Calculated properties

r2SCAN predicts that BaZnSi₂N₄ in I4̄, #82 has an orientationally averaged effective hole mass (harmonic average) of 1.409 m₀. PBEsol gives LuSbO₄ in C2/m, #12 (remark: doubtful) an orientationally averaged effective hole mass (harmonic average) of 5.066 m₀. r2SCAN predicts that Sc₂MgSe₄ in R3m, #160 has an orientationally averaged effective hole mass (harmonic average) of 0.445 m₀. r2SCAN predicts that Bi2LuO4F in C2/m has an orientationally averaged effective hole mass (harmonic average) of 1.050 m₀. PBEsol predicts that Y3CuO6 in P2/m has an orientationally averaged effective hole mass (harmonic average) of 1.160 m₀ and a maximum zone-centre vibrational frequency of the computational cell of 664.8 1/cm. r2SCAN gives CrGeF₆ in R3̄, #148 (remark: doubtful) an orientationally averaged effective hole mass (harmonic average) of 6.061 m₀. r2SCAN gives Li₂CdPbO₄ in I4̄2m, #121 (remark: doubtful) an orientationally averaged effective hole mass (harmonic average) of 2.627 m₀. r²SCAN+rVV10 gives Pb₆S₃Se₂Te in P3m1, #156 an orientationally averaged effective hole mass (harmonic average) of 0.439 m₀. mBEEF predicts that RbNaCdSe₂ in I4̄m2, #119 has an orientationally averaged effective hole mass (harmonic average) of 0.788 m₀. AK13 gives Ba₂SnS₃ in C2/c, #15 (remark: doubtful) an orientationally averaged effective hole mass (harmonic average) of 1.498 m₀. r2SCAN gives InPbI₂Br in Cm, #8 an orientationally averaged effective hole mass (harmonic average) of 0.694 m₀. r2SCAN predicts that CsSr₂F₅ in I4/mmm, #139 (remark: doubtful) has an orientationally averaged effective hole mass (harmonic average) of 3.543 m₀. r2SCAN predicts that KRb₃Pd₂O₄ in Cm, #8 (remark: doubtful) has an orientationally averaged effective hole mass (harmonic average) of 1.860 m₀. PBEsol predicts that RbAgTe in P6̄m2, #187 has an orientationally averaged effective hole mass (harmonic average) of 0.223 m₀, a G_VRH of 14.79 GPa, a Young's modulus E in the Hill approximation of 37.56 GPa, an elastic tensor component C11 of 73.59 GPa and an elastic tensor component C12 of 35.43 GPa. LDA predicts that PbZn₃TeS₃ in Pm, #6 has an orientationally averaged effective hole mass (harmonic average) of 1.090 m₀. r²SCAN-L gives LiSr₂NSe in P4/mmm, #123 an orientationally averaged effective hole mass (harmonic average) of 0.839 m₀.